DFT results

Q: What does LDA give for half-Heusler NiVSb (pressurized to 2.5 GPa)?
A: The density of states within about 0.2 eV of the Fermi level is 1.051 states/eV per atom, the mean Fermi velocity is 1.203 10⁵ m/s, the spin polarisation near the Fermi level is 77.64 % and the largest spin moment on one atom is 1.571 μB.

Q: What does r²SCAN give for Fr2ZnF5 (P4/mmm) (-1% uniaxial strain along [110]) (remark: doubtful: the average over energy may be far from the value at the Fermi level itself, and can even change the other way)?
A: The density of states within about 0.2 eV of the Fermi level is 0.879 states/eV per atom.

Q: What does PBEsol give for SbRh3 (Pm-3m)?
A: The density of states within about 0.2 eV of the Fermi level is 0.603 states/eV per atom, the mean Fermi velocity is 3.185 10⁵ m/s, the Drude plasma energy (mean over directions) is 3.564 eV and the resistivity times mean free path, ρλ (mean over directions) is 16.68 10⁻¹⁶ Ω m².

Q: What does PBEsol give for Ga2AlP2Bi (Imm2)?
A: The density of states within about 0.2 eV of the Fermi level is 0.021 states/eV per atom.

Q: What does HSE06 give for RhAgW2 (Pmm2) (in the unit cell of W2IrRh)?
A: The density of states within about 0.2 eV of the Fermi level is 0.468 states/eV per atom and the mean Fermi velocity is 5.342 10⁵ m/s.

Q: What does HSE06 give for CuAlTi2 (P4/mmm) (remark: doubtful: a missing or small moment may come from starting with too little spin, or none)?
A: The density of states within about 0.2 eV of the Fermi level is 0.921 states/eV per atom and the mean Fermi velocity is 3.179 10⁵ m/s.

Q: What does HSE06 give for SrPd4Ag (F-43m)?
A: The density of states within about 0.2 eV of the Fermi level is 0.453 states/eV per atom.

Q: What does HSE06 give for Mg2GaGe (R3m)?
A: The density of states within about 0.2 eV of the Fermi level is 0.328 states/eV per atom and the mean Fermi velocity is 9.257 10⁵ m/s.

Task: estimate the r2SCAN+SOC result for Pb2PtCaO6 (Cmmm) (pressurized to 7.5 GPa).
Answer: density of states within about 0.2 eV of the Fermi level 0.121 states/eV per atom

Task: estimate the r2SCAN+rVV10 result for ordered Hf0.5Ti0.5SeTe (Pm).
Answer: density of states within about 0.2 eV of the Fermi level 0.280 states/eV per atom

Task: estimate the LDA result for AlAgPdHf (F-43m).
Answer: density of states within about 0.2 eV of the Fermi level 0.385 states/eV per atom and mean Fermi velocity 5.353 10⁵ m/s

Task: estimate the LDA result for In2NiLaSi (Imm2) (in the unit cell of LaPdIn2Si).
Answer: density of states within about 0.2 eV of the Fermi level 0.308 states/eV per atom

Q: What does r2SCAN+SOC give for PtNiNb (C2/c)?
A: The density of states within about 0.2 eV of the Fermi level is 0.687 states/eV per atom.

Q: What does PBEsol give for VZrB4 (P6/mmm) (in the unit cell of TaVB4)?
A: The density of states within about 0.2 eV of the Fermi level is 0.284 states/eV per atom, the Drude plasma energy (mean over directions) is 5.965 eV, the Drude plasma energy (in the basal plane) is 6.234 eV, the Drude plasma energy (along c) is 5.386 eV, the resistivity times mean free path, ρλ (mean over directions) is 8.772 10⁻¹⁶ Ω m² and the resistivity times mean free path, ρλ (in the basal plane) is 8.015 10⁻¹⁶ Ω m².

Task: estimate the r²SCAN result for PdZn3N (Pm-3m) (on the lattice of PdCu3N).
Answer: density of states within about 0.2 eV of the Fermi level 0.311 states/eV per atom, Drude plasma energy (mean over directions) 5.650 eV and resistivity times mean free path, ρλ (mean over directions) 10.38 10⁻¹⁶ Ω m²

Task: estimate the r2SCAN+rVV10 result for InPt6Si (P4/mmm).
Answer: density of states within about 0.2 eV of the Fermi level 0.492 states/eV per atom